{"compound": "ordered Y2Se1.5S1.5", "space_group": "Pmc21, No. 26", "system": "constrained to the La4Se3S3 lattice", "method": "HSE", "average nearest-neighbor distance [angstrom]": 2.844, "d_avg (Y site to first-shell neighbours) [angstrom]": 3.043}
{"compound": "Mo2CrS2Se4", "space_group": "P3m1, No. 156", "system": "biaxially strained by -2% in the (0001) plane", "method": "r²SCAN+rVV10", "remark": "not the ground state; doubtful", "out-of-plane strain normal to (0001) [%]": 1.036}
{"compound": "Cd2B", "space_group": "P-3m1, No. 164", "method": "LDA", "average DOS within approximately ±0.2 eV of the Fermi level [states/eV per atom]": 0.317}
{"compound": "Ga3B2As4Sb", "space_group": "R3m, No. 160", "method": "PET-MAD-S 1.6 (machine-learned potential)", "formation energy [eV atom⁻¹]": -0.02}
{"compound": "ordered BaS0.25Se0.75", "space_group": "Cmmm, No. 65", "system": "biaxially strained by +2.4% in the (100) plane", "method": "r²SCAN", "maximum first-shell Ba–neighbour separation r_max [angstrom]": 3.412, "out-of-plane strain normal to (100) [%]": -1.646}
{"compound": "TaSi", "space_group": "I41md, No. 109", "method": "HSE12s", "V/N [Å³ per atom]": 16.8}
{"compound": "ordered GaP0.4As0.4Sb0.2", "space_group": "R3m, No. 160", "method": "PET-OMAD-S (machine-learned potential)", "K_0 [GPa]": 65}
{"compound": "Ca3N2", "space_group": "P-3m1, No. 164", "system": "biaxially strained by +2.4% in the (10-10) plane", "method": "GW (G0W0 from r²SCAN)", "theoretical band-gap energy [eV]": 2.43, "experimental value": "unstrained Ca3N2 (α, anti-bixbyite, Ia-3): band gap = 1.55 eV"}